compound  symmetry  case  theory  remark  result
Cu (copper)  Fm-3m  isolated [111] wire in vacuum, 1.27 nm in diameter,, longitudinal transport at 300 K, 69 atoms per period  r²SCAN  not checked against measurements  ballistic Landauer conductance at μ − EF = -0.2 eV 12.1 G₀; ballistic Landauer conductance at μ − EF = -0.1 eV 13.4 G₀; ballistic Landauer conductance at μ − EF = +0.1 eV 11.2 G₀; ballistic Landauer conductance at μ − EF = +0.2 eV 10.4 G₀
amorphous HfO2 with 6.7 OH per nm²  -  reaction O-H* + Hf(NEtMe)4 → O-Hf(NEtMe)3* + HNEtMe (Hf(NEtMe)4 = tetrakis(ethylmethylamido)hafnium) at a full inhibitor layer of trimethoxy(propyl)silane (bound by Si(nPr)(OMe)3 + H* → SiC5H13O2* + CH4O; 2.5 per nm²), 1.19 nm² cell, gas at 10 Pa  transition-state theory on r²SCAN+rVV10  not checked against measurements; from a constrained structure, not a true saddle; one patch of a glass that a learned potential made; the final products' energy is unknown; with estimated vibrations  lg(r_net / s⁻¹) per site, competing pathways excluded, T = 150 °C -43.0; lg(r_net / s⁻¹) per site, competing pathways excluded, T = 250 °C -36.2; lg(r_net / s⁻¹) per site, competing pathways excluded, T = 350 °C -31.5
RuCp2 adsorbed on β-Si3N4(0001) with 6.0 NH2 and 6.0 NH per nm²  -  coverage 0.67 per nm², intact  rev-vdW-DF2//r²SCAN+rVV10  not checked against measurements  Ead (negative values indicate attraction to the surface) -0.47 eV
the gas-phase dissociative ionization e⁻ + Ru(CO)4 → Ru(CO)3⁺ + CO + 2 e⁻  -  -  r²SCAN-D4//ωB97X-D3(BJ)  not checked against measurements  reaction threshold energy from thermochemistry at 0 K 9.58 eV
gaseous (bis(trimethylsilyl)amido)diethylindium (InEt2(hmds))  -  C atom (bonded to 2 H, C and In; one of 2 alike), isolated gas-phase molecule  r²SCAN+rVV10  -  interatomic distance between bonded C and H atoms 1.09 Å; C-C bond distance 1.52 Å; interatomic distance between bonded C and In atoms 2.17 Å
In-Ga-Zn oxide (amorphous, 2:1:1 metal atomic ratio)  -  O atom (bonded to 1 In, 1 Ga and 1 Zn; 3.24 Å from the defect) at an O vacancy (charge +2; the missing O was bonded to 1 In and 2 Ga; nearest metals Ga at 2.3 Å, In at 2.5 Å, Ga at 2.6 Å, In at 3.1 Å and In at 3.6 Å)  r²SCAN  not checked against measurements; a learned potential made the glass; without the cell's charged background, about 0.2 eV higher per unit of positive charge; with the core hole its sign may differ  initial-state O 1s core-level binding energy shift relative to the O average in the defect-free film -0.56 eV; O 1s BE shift (initial state only, same atom, defective minus pristine) -0.29 eV
interstitial oxygen in amorphous indium gallium zinc oxide (In:Ga:Zn = 5:1:3)  -  Q = -1, O coordination: 1 × Zn at 1.96 Å, 2 × In at 2.13, 2.16 Å  r²SCAN  a learned potential made the glass  Bader effective charge of that O -0.94 e
atomic Cl adsorbate on Si-terminated t-MoSi2(112) with 7.3 preadsorbed Si/nm²  -  A = 1.24 nm²  rev-vdW-DF2  the surface itself rearranges; the layer rearranges into a lower form than its reference; the search may have missed a lower arrangement of the layer  shortest Cl-Si distance (adsorbate Cl, surface Si) 2.12 Å
gaseous As(SH)⁺  -  doublet, cation of: (sulfanyl)arsenic  ωB97X-D3(BJ)  -  ZPE correction 0.244 eV
InP (F-43m) with Mg on 6.25% of the In sites (1.2×10²¹ cm⁻³)  -  periodic array of neutral dopants, at the undoped r2SCAN+rVV10 lattice, no spin-orbit coupling  r²SCAN  not checked against measurements  free-hole density normalized to the dopant density (p/N_dop) 1
In-Ga-Zn oxide (amorphous, 1:3:6 metal atomic ratio)  -  Ga atom (neighbours O at 1.79, 1.81, 1.86 and 1.92 Å; nearest metal Zn at 2.86 Å; 4.04 Å from the defect) at an O vacancy (charge +1; the missing O was bonded to 1 Ga and 3 Zn; nearest metals Ga at 1.8 Å, Zn at 1.9 Å, Zn at 2.1 Å, Zn at 2.6 Å and Zn at 3.3 Å)  LAK on r²SCAN geometries  not checked against measurements; a learned potential made the glass; the isotropic part lacks core polarization; this form is never the stable one in HSE06  A_iso(⁶⁹Ga) 23.2 MHz; principal value of A(⁶⁹Ga) with the smallest magnitude 21.5 MHz; ⁶⁹Ga hyperfine coupling Ayy (intermediate-magnitude principal value) 21.6 MHz; ⁶⁹Ga hyperfine principal value (largest in magnitude) 26.3 MHz
Si(111), with one H on each top Si atom  -  etch step (*Si)GeH3 + H2O(g) → *SiH + GeH3(OH)(g) (H2O breaking the last Ge-Si back bond), 1.15 nm² cell  HSE06-D3(BJ)//r²SCAN+rVV10  r2SCAN+rVV10 missed its lab check on barriers  forward barrier from the adsorbed state 1.81 eV; ΔE‡ measured from the separated reactants 1.69 eV; backward barrier from the surface-bound products 1.38 eV; effective barrier (largest energy rise from an earlier to a later state along the pathway, including desorption) 1.81 eV
amorphous Si2N2O with 1.7 NH2, 3.4 OH and 3.4 NH per nm²  -  reacted MeCHO (turned into C2H6NO (with NH2 from the slab, on Si)), θ = 0.85 nm⁻²  r²SCAN on r²SCAN+rVV10 geometries  one small patch, and a learned potential made the glass; the surface is metastable, as it has a lower form; other products may be lower  vacuum-level shift upon adsorption (vs. the adsorbate-free surface) -0.15 eV
dissociative ionization of gaseous ClO3F into ClO2F + O⁺ + 2 e⁻ by electron impact  -  -  ωB97M-V//ωB97X-D3(BJ)  not checked against measurements  reaction threshold energy from thermochemistry at 0 K 15.91 eV
gas-phase reaction Pd(CO)2 → Pd(CO) + CO  -  -  a collision-limit estimate on PBE0-D3(BJ)  not checked against measurements  log10 of an upper bound on the high-pressure rate constant in s⁻¹ at 200 °C 0.8; log10 of an upper bound on the high-pressure rate constant in s⁻¹ at 300 °C 3.5; log10 of an upper bound on the high-pressure rate constant in s⁻¹ at 400 °C 5.5
gaseous TaF5(NMe3)  -  name: pentafluoro(trimethylamine)tantalum  binary-encounter-Bethe (BEB) theory on Hartree-Fock orbitals with an ωB97M-V threshold  not checked against measurements; Hartree-Fock's electronic state may differ from DFT's  Maxwellian electron-impact ionization rate coefficient at Te = 2 eV 6.8e-17 m³/s; Maxwellian electron-impact ionization rate coefficient at Te = 3 eV 9.1e-16 m³/s; Maxwellian electron-impact ionization rate coefficient at Te = 5 eV 9.5e-15 m³/s; Maxwellian electron-impact ionization rate coefficient at Te = 10 eV 7.4e-14 m³/s
Y2Pt  Pnma  r2SCAN structure, axes b < a < c  r²SCAN + Boltzmann transport with a constant mean free path  this method missed its lab check; the bands' parts of the mean Hall coefficient nearly cancel, so unequal scattering could change even its sign; so anisotropic that a polycrystal's value can lie far from the mean  ordinary Hall effect (OHE) coefficient in a weak a-axis magnetic field at 295 K (negative for electrons) -0.804 ×10⁻¹⁰ m³/C; low-field ordinary Hall constant at 295 K for a field applied along the b direction (positive if hole-like) -4.62 ×10⁻¹⁰ m³/C; ordinary Hall resistivity per unit field ρH/B at 295 K for weak B along c (negative for electron-like conduction) 3.94 ×10⁻¹⁰ m³/C; ordinary Hall coefficient R0 in the weak-field limit at 295 K, averaged over directions (negative for electron-like carriers) -0.495 ×10⁻¹⁰ m³/C
Cl⁻ binding to [CdCl(H2O)5]⁺ in water (giving [CdCl2(H2O)4] + H2O)  -  -  ωB97M-V/SMD//B3LYP-D4 with 12 explicit outer waters  this method missed its lab check; the method's mean absolute error on like measurements is 1.8 log units  log10 of the complex formation constant at 25 °C -2.3; standard reaction free energy ΔG° at 25 °C 13.0 kJ mol⁻¹
4H-silicon carbide  P6_3mc  point defect Hg_Si, at the h site of Si, total magnetic moment 2 μ_B for q = 0 and 1 μ_B for q = -1  HISS  -  offset ΔQ of the potential energy curve minima for charge states 0 and -1 1.38 amu^½ Å; largest atomic displacement between the 0 and -1 charge states 0.08 Å
V_O in a-In-Ga-Zn-O (In:Ga:Zn = 5:1:6)  -  structure 3, 162 atoms per cell  DD-PBE0  a learned potential made the glass; not checked against measurements; the highest saddle's energy is only estimated; corrected for the glass's own relaxation  long-range migration enthalpy Em from the ground-state site, q = +2 1.43 eV
Si(NH2)3-NHSi(OH)3 + H2O reaction in aqueous solution (Si–N cleavage, silicon nitride cluster model)  -  extra explicit H2O: 3, medium: pure water, mechanism: associative  PBE0-D3(BJ)/SMD//B3LYP-D4  this method missed its lab check; in ωB97M-V/SMD it lies below a neighboring minimum, so is no barrier from that side  G_rel of the 3rd TS (H transfer, T = 25 °C, zero at separated reactants) 4.8 kJ mol⁻¹; G_rel of the 4th TS (H transfer, 25 °C, zero at separated reactants) 4.4 kJ mol⁻¹
AlN, layered hexagonal, buckling suppressed by constraint, cation-site dopants Mg (16.7%) and Si (16.7%)  -  stress-free, Al32Mg8Si8N48 SQS supercell, one configuration  r²SCAN+rVV10  -  average Bader charge per Al atom 2.52 e; average Bader charge per Mg atom 1.71 e; average Bader charge per Si atom 3.15 e; average Bader charge per N atom -2.49 e
CH3N(CH)CHCN(CH3)CH3 + O → CH3N(CH)CHCN(CH2)CH3 + OH reaction with all species adsorbed on Co(0001)  -  -  harmonic transition-state theory on RPBE//rev-vdW-DF2  -  log10(kf/s⁻¹) at 200 °C, per site at unit coverages -0.9; log10(kf/s⁻¹) at 300 °C, per site at unit coverages 1.5; log10(kf/s⁻¹) at 400 °C, per site at unit coverages 3.2; log10(k_rev/s⁻¹) at 300 °C, per site at unit coverages 4.1
polar orthorhombic (Pca21) Hf0.5Zr0.5O2 with Ge on 6.25% of the cation sites  -  (111) film at -2% biaxial strain, one quasi-random Hf15Zr15Ge2O64 cell, uniform polarization reversal through the tetragonal structure  r²SCAN+rVV10  this method missed its lab check; the path passes a structure below both polar states; the tetragonal structure is distorted; real films switch at far lower fields  homogeneous-switching coercive field from the path's steepest slope, forward 13.3 MV/cm; intrinsic coercive field from the maximum slope of the switching path, backward 8.9 MV/cm
(31-40) 180° domain wall in wurtzite ZnS  -  at +4% biaxial strain transverse to the polar axis, IDB* domain wall, kink-to-kink distance 3½ cells, step carried by the kinks already present  PBEsol  not checked against measurements  domain wall formation energy per unit area 121.1 mJ/m²; domain-wall migration barrier per unit area 51.7 mJ/m²; polarization change across the domain wall 117.5 μC/cm²
free-standing brookite TiO2(001) slab with 5 cation layers  -  indexed with a = 9.2 Å, b = 5.4 Å, c = 5.1 Å, no adsorbates  one-shot HSE06 on r²SCAN+rVV10 orbitals and geometries  this method missed its lab check; the k-mesh can miss a band edge  depth of the bulk valence band maximum below the average of the two surface vacuum levels 8.17 eV
gas-phase reaction [Mg(NCO)2]2 → 2 Mg(NCO)2  -  -  a collision-limit estimate on ωB97M(2)//PBE0-D3(BJ)  not checked against measurements  log10 of an upper bound on the high-pressure rate constant in s⁻¹ at 200 °C -5.3; log10 of an upper bound on the high-pressure rate constant in s⁻¹ at 300 °C -1.4; log10 of an upper bound on the high-pressure rate constant in s⁻¹ at 400 °C 1.4
amorphous phase of MgAl2O4  -  reaction Al-O + H2O → Al-OH + H-O of one molecule with one Al-O bond, single 1.83 Å bond picked for low TS energy, attacked Al 4-fold coordinated by O, leaving O 3-fold coordinated by Al with its other bonds at 112° and 131° to this one  PBE0-D3(BJ) on r²SCAN+rVV10 geometries  not checked against measurements; a learned potential made the glass; other bonds change too; the search is unsure in glasses with a metal; includes a lasting rearrangement of the glass  encounter complex energy relative to the infinitely separated molecule and glass -0.15 eV
CH3O overlayer on Mo(321)  -  A = 1.11 nm²  r²SCAN+rVV10//rev-vdW-DF2  -  adlayer energy of formation normalized per adsorbate, 11.7 adsorbates per nm², reference gases CH4, H2O and H2 -0.05 eV
an isolated pair of neutral Co and Ru atoms  -  lowest electronic state found, head-on collision, by centre-of-mass energy  scalar-relativistic ωB97M-V  not checked against measurements  minimum internuclear distance at a collision energy of 1 eV 1.722 Å; minimum internuclear distance at a collision energy of 3 eV 1.624 Å; minimum internuclear distance at a collision energy of 10 eV 1.433 Å; minimum internuclear distance at a collision energy of 30 eV 1.236 Å; minimum internuclear distance at a collision energy of 100 eV 1.010 Å; minimum internuclear distance at a collision energy of 300 eV 0.803 Å
anti-aligned HfS2 bilayer in the AbC AcB registry  -  P⊥ = 4 GPa, sites bottom → top, anions uppercase  HSE06-D3(BJ) on r²SCAN+rVV10 geometries  not checked against measurements  potential step ΔV (upper minus lower vacuum) 18.6 mV
gas-phase ion-pair formation e⁻ + 1-C6H12 → CH3CH2CH2CHCHCH2⁺ + H⁻ + e⁻  -  parent molecule: 1-hexene  CCSD(T)//ωB97X-D3(BJ)  not checked against measurements  reaction threshold energy from thermochemistry at 0 K 10.20 eV